Simulation summary

We ran rev-vdW-DF2//r2SCAN+rVV10 on N-covered Cu(100) at a coverage of 15.8 N atoms/nm², starting from the clean surface (1.01 nm² cell) (remark: a rebuilt layer, which a real surface needn't reach; r2SCAN+rVV10 missed its lab check on level shifts) and found that its vacuum level relative to the Fermi level is 5.00 eV and its work function change upon surface modification is 0.25 eV. When tungsten incorporated on the aluminum sublattice in AlN (in its lowest form at each charge) is calculated with DD-r2SCAN (remark: not checked against measurements), the relaxation volume at charge +3, Fermi level at the top of the valence band is 6.9 Å³, the trace of the relaxation volume tensor for q = +3, EF at the CBM is 28.0 Å³, the ∂E^f/∂ε_biax, (001) plane, tensile ε > 0, q = +3, EF = VBM is 106 meV/% and the rate of change of formation energy with axial tensile strain, stress applied along [100] only, charge +3, electron chemical potential at the valence band maximum is 38 meV/%. When a free-standing (100) film of 6 cation layers cut from antipolar orthorhombic (Pbca) Hf0.5Zr0.5O2 (indexed on a 10.0 × 5.2 × 5.1 Å cell, Hf and Zr in alternate planes, at +3% biaxial strain, bare) is calculated with r2SCAN+rVV10 (remark: not checked against measurements), the E_surf (mean of both faces, relative to the equally strained crystal) is 2.0 J/m2, the energy with respect to strain-free monoclinic bulk (P21/c) is 692.2 meV per cation, the bulk energy difference ΔE (equally strained parent crystal minus unstrained monoclinic P21/c) is 98.7 meV per cation and the magnitude of the vacuum-level step across the film is 0.00 eV. When the dissociation of gaseous PCl2(SH) into PCl2 and SH is calculated with B2GP-PLYP-D3(BJ)//ωB97X-D3(BJ) (remark: not checked against measurements), the D_0 is 2.56 eV.